DFT results

rhombohedral CdZn3Se3Te (R3m), Ag_Cd defect, 1/4 substitution by HSE06 -> theoretical widest gap near the Fermi level 1.577 eV, theoretical gap between filled and empty levels 0.000 eV
rhombohedral iron telluride Fe3Te4 (R-3), Cl_Te defect (3-fold site), 1/16 substitution by PET-OMat-S (machine-learned potential) -> substitution energy -0.70 eV
α-Zn3V2O8 by optB88-vdW (remark: doubtful: it includes the strain energy of another functional's geometry) -> energy of formation -2.26 eV per atom
orthorhombic intermetallic Zr2Rh2InGa (Amm2) by LAK -> density of states within about 0.4 eV of the Fermi level 0.635 states/eV per atom